Within r²SCAN+rVV10, rutile-type TeO$_2$ is found to have a compression modulus of 164 GPa. As measured, TeO2 (paratellurite, P41212) has a bulk modulus of 43.7 GPa (298 K, adiabatic).
BiAuMg [F$\bar{4}$3m, no. 216] was studied in r²SCAN+rVV10, where its compression modulus equals 73 GPa.
SnCuCa$_2$GeAs [P6$_3$mc, no. 186] was studied in r²SCAN, where its compression modulus equals 57 GPa.
Within r²SCAN, TiMoAl6 [Cmmm] is found to have a compression modulus of 134 GPa.
Zn$_2$MnAs$_2$ [R$\bar{3}$m, no. 166] was studied in r²SCAN, where its compression modulus equals 72 GPa.
YVO3 [Pnma] was studied in r²SCAN, where its compression modulus equals 199 GPa.
SiOI$_2$ [Pna2$_1$, no. 33] was studied in r²SCAN, where its compression modulus equals 5 GPa.
Within r²SCAN+U, SrCaCrTiO6 [Pc] is found to have a compression modulus of 186 GPa.
Cu$_9$PdNi$_2$Mn$_4$ [P4/mmm, no. 123] was studied in r²SCAN, where its compression modulus equals 147 GPa.
Within r²SCAN, Sn$_2$Pb$_2$Ca$_3$SrPo$_6$Te$_2$ [Fmmm, no. 69] is found to have a compression modulus of 38 GPa.
Within r²SCAN+U, Fe$_2$Zn$_{11}$O$_{14}$ [P2/m, no. 10] is found to have a compression modulus of 156 GPa.
Hg$_3$As$_4$O$_{12}$Cl$_2$ [P$\bar{1}$, no. 2] was studied in r²SCAN+rVV10, where its compression modulus equals 44 GPa.
AgSbTe [P2$_1$/c, no. 14] was studied in r²SCAN+rVV10, where its compression modulus equals 40 GPa.
Within r²SCAN, Ir$_2$MnB [P$\bar{6}$m2, no. 187] is found to have a compression modulus of 244 GPa.
Li2PtCu [F-43m] was studied in r²SCAN, where its compression modulus equals 90 GPa.
CoMnB [Pnma, no. 62] was studied in GGA-PBEsol, where its compression modulus equals 258 GPa.
KCO$_3$ [P2$_1$2$_1$2, no. 18] was studied in r²SCAN, where its compression modulus equals 27 GPa.
Within r²SCAN, Nb3O7 [I4/mmm] is found to have a compression modulus of 185 GPa.
Within r²SCAN, GaRu$_3$FeMoTiGe [P4/nmm, no. 129] is found to have a compression modulus of 236 GPa.
Within r²SCAN, NbZr$_3$C$_4$ [R$\bar{3}$m, no. 166] is found to have a compression modulus of 250 GPa.
CrCoN$_2$ [P$\bar{4}$m2, no. 115] was studied in GGA-PBEsol, where its compression modulus equals 259 GPa.
Within r²SCAN+rVV10, Rb4Pb3Sn [I-4] is found to have a compression modulus of 14 GPa.
CoFeTi$_4$ [F$\bar{4}$3m, no. 216] was studied in r²SCAN, where its compression modulus equals 130 GPa.
Within r²SCAN+rVV10, KBi2VO6 [Cc] is found to have a compression modulus of 50 GPa.